Calculated properties

## SrPt2ZnGa [I-4m2, no. 119]
PET-OMAD-S (machine-learned potential) results
atomic volume: 19 Å^3/atom

## chalcopyrite LiInS2
DFT (r2SCAN) results
formation energy per atom: -1.2 eV per atom